DFT results

Compound & Symmetry & Case & Theory & Result \\
\hline
TlCo$_2$O$_3$ & P$\bar{1}$, No. 2 & - & r²SCAN & highest spin magnetic moment among all atomic sites 2.680 Bohr magnetons \\
CdAsI & P2$_1$/m, No. 11 & - & rVV10 & mean distance between the arsenic site and the 4 closest atoms 2.622 Å \\
AuLaCaSSe$_2$ & Cmcm, No. 63 & - & GGA-PBEsol & compression modulus 56 GPa \\
Cd6SSeTe4 & No. 164 & - & MACE-MPA-0 (machine-learned potential) & polycrystalline shear modulus in the Voigt-Reuss-Hill approximation 17.35 GPa; Young's modulus E in the Hill approximation 46.16 GPa; elastic tensor component C$_{11}$ 66.19 GPa; elastic tensor component C$_{12}$ 35.58 GPa; elastic tensor component C$_{13}$ 33.92 GPa; elastic tensor component C$_{33}$ 69.94 GPa \\
CoNi$_2$Ge & F$\bar{4}$3m, No. 216 & - & GGA-PBEsol & N(E) within ~0.2 eV of E$_F$ 1.139 states/eV per atom; Fermi-surface average of v$_F$ 1.961 10⁵ m/s \\
MoSi2-type AlCr$_2$ & - & +1% strain applied along the [001] axis & GGA-PBEsol & N(E) within ~0.2 eV of E$_F$ 0.863 states/eV per atom; Fermi-surface average of v$_F$ 2.728 10⁵ m/s; E$_{strain}$ 0.877 meV/atom; tension-positive uniaxial stress 2.341 GPa \\
Pd$_2$Ti$_2$ZrHf & I4/mmm, No. 139 & I4/mmm ordering, 80% unlike pairs & SevenNet-0 (machine-learned potential) & ΔH$_f$ -0.47 eV/atom \\
Pt$_2$Ti$_5$Ta & P$\bar{4}$m2, No. 115 & in the unit cell of TaTi$_5$Fe$_2$ & EAM (force field) & polycrystalline shear modulus in the Voigt-Reuss-Hill approximation 39.00 GPa; Young's modulus E in the Hill approximation 109.2 GPa; elastic tensor component C$_{11}$ 320.8 GPa; elastic tensor component C$_{12}$ 112.7 GPa; elastic tensor component C$_{13}$ 110.0 GPa; elastic tensor component C$_{33}$ 324.4 GPa \\